Simulation summary

We ran r²SCAN on Ca4Ta2O9 [P-3c1] and found that its bulk modulus B_0 is 128 GPa.
We ran r²SCAN on LaNiIn4 [Cmcm] and found that its bulk modulus B_0 is 71 GPa.
We ran r2SCAN+U on Ni5(SeO3)4Br2 [P-1] and found that its bulk modulus B_0 is 58 GPa.
We ran r²SCAN on Zr5GaSb3 [P63/mcm] and found that its bulk modulus B_0 is 121 GPa.
When YIr3B2 [P6/mmm] is calculated with r²SCAN, the bulk modulus B_0 is 264 GPa.
We ran r²SCAN on RuPt8 [I4/mmm] and found that its bulk modulus B_0 is 258 GPa.
We ran r²SCAN on VRh4Pt4 [I4/mmm] and found that its bulk modulus B_0 is 274 GPa.
When Dy3Cd8 [R-3m] is calculated with r2SCAN+rVV10, the bulk modulus B_0 is 66 GPa.
We ran r2SCAN+rVV10 on Li6CuIn12 [R-3] and found that its bulk modulus B_0 is 42 GPa.
We ran r2SCAN+rVV10 on C12H5N18 [P-1] and found that its bulk modulus B_0 is 31 GPa.
We ran r2SCAN+rVV10 on KAg3TeSe [P-1] and found that its bulk modulus B_0 is 33 GPa.
When LaBi4Fe5O15 [P1] is calculated with r2SCAN+U, the bulk modulus B_0 is 124 GPa.
We ran r²SCAN on LiB6C [Amm2] and found that its bulk modulus B_0 is 203 GPa.
We ran r²SCAN on K2InSb [Pbcm] and found that its bulk modulus B_0 is 19 GPa.
When ZnSnN2 [P3m1] is calculated with r²SCAN, the bulk modulus B_0 is 178 GPa.
We ran r²SCAN on Au2HgGa2 [P63/mmc] and found that its bulk modulus B_0 is 80 GPa.